First-principles data

r2SCAN meta-GGA gives the (010) facet of PdNiSi$_{2}$ (space group Pmc2$_{1}$) (17.5 Å film) a mean density of states in a window of roughly ±0.2 eV centred on E$_{F}$ of 0.383 states/eV per atom.

DFT (PBEsol) predicts that the (001) facet of SrPtIn$_{2}$ (space group Cmcm) (12.0 Å film) (remark: doubtful) has a mean density of states in a window of roughly ±0.2 eV centred on E$_{F}$ of 0.554 states/eV per atom.

DFT (PBE) gives a film, in (100) orientation, of Pt$_{2}$Pd$_{3}$ (about 8 Å thick ({211} on the underlying cubic axes), with Ru for the outermost Pd) a mean density of states in a window of roughly ±0.2 eV centred on E$_{F}$ of 1.554 states/eV per atom, a spin polarization near the Fermi level of -9.42 % and a maximum local spin moment of 1.101 μ_B.

DFT (PBE) predicts that the (001) surface of FeSb2 (space group Pnnm) (7.8 Å film) (remark: doubtful) has a mean density of states in a window of roughly ±0.2 eV centred on E$_{F}$ of 1.065 states/eV per atom.

DFT (PBEsol) gives the (010) facet of MgSb$_{2}$ (space group P2$_{1}$/m) (4.0 Å film) a mean density of states in a window of roughly ±0.2 eV centred on E$_{F}$ of 0.454 states/eV per atom.

r2SCAN meta-GGA predicts that the (110) facet of body-centered cubic Ta (13.9 Å film) has a mean density of states in a window of roughly ±0.2 eV centred on E$_{F}$ of 1.189 states/eV per atom.

DFT (PBEsol) predicts that the (0001) facet of Pb$_{3}$Sn (space group P6$_{3}$/mmc) (5.6 Å film) (remark: doubtful) has a mean density of states in a window of roughly ±0.2 eV centred on E$_{F}$ of 0.596 states/eV per atom.

DFT (PBEsol) gives the (11-20) facet of trigonal BaSi$_{2}$ (space group P-3m1) (8.1 Å film) a mean density of states in a window of roughly ±0.2 eV centred on E$_{F}$ of 0.386 states/eV per atom.

vdW-DF predicts that the (110) facet of Fe$_{2}$PtPd (space group Pmmm) (6.5 Å film) has a mean density of states in a window of roughly ±0.2 eV centred on E$_{F}$ of 0.836 states/eV per atom, a spin polarization near the Fermi level of -70.25 % and a maximum local spin moment of 3.087 μ_B.

PBE+D3(BJ) gives a two-dimensional crystal of ordered PtSe$_{1.5}$Te$_{0.5}$ (space group P3m1) (2 layers) a mean density of states in a window of roughly ±0.2 eV centred on E$_{F}$ of 0.265 states/eV per atom.

DFT (PBE) predicts that the (11-20) surface of θ-TaN (space group P-6m2) (10.2 Å film) has a mean density of states in a window of roughly ±0.2 eV centred on E$_{F}$ of 0.418 states/eV per atom.

DFT (PBEsol) predicts that the (110) facet of β-brass (CuZn) (6.2 Å film) has a mean density of states in a window of roughly ±0.2 eV centred on E$_{F}$ of 0.377 states/eV per atom.